Computed values

| Formula | Space group | Case | Method | Remark | Result | experiment |
|---|---|---|---|---|---|---|
| EuAg3Hg2 | Cmmm | - | GGA-PBEsol | - | largest spin moment on one atom 6.598 μB | - |
| Fe4N | Pm-3m | +0.5% uniaxial strain along [001] | LDA (VWN) | - | magnetic moment 1.45 μB/atom | unstrained Fe4N (Pm-3m): saturation moment per atom = 1.78 μB (0 K, absolute saturation) |
| ScPO4 | I-4 | +0.8% (001) biaxial strain | GGA-PBE | - | lattice constant a 5.767 Å; lattice constant c 7.991 Å; density 1.748 g/cm³; mean distance to the nearest neighbour 1.615 Å; shortest distance from O to its first shell of neighbours 1.545 Å; longest distance from O to its first shell of neighbours 1.545 Å | unstrained ScPO4 (tetragonal, I41/amd): density = 3.7 g/cm³ |
| Re3Mn3Pt2 | P-6m2 | - | revTPSS | doubtful | density of states within about 0.2 eV of the Fermi level 0.420 states/eV per atom | - |
| Hf2W2Se7Te | P3m1 | - | PBE+D3(BJ) | - | density of states within about 0.4 eV of the Fermi level 0.264 states/eV per atom | - |
| ScGe2SbTe5 | P3m1 | - | SCAN | - | theoretical smallest direct gap 0.365 eV | - |
| Ba2Ni4Ge5 | Cmcm | - | GGA-PBE | - | magnetic moment 0.00 μB/atom | - |
| Al2NiTi3Hf3 | Amm2 | - | GGA-PBEsol | - | density of states at the Fermi level 1.118 states/eV per atom | - |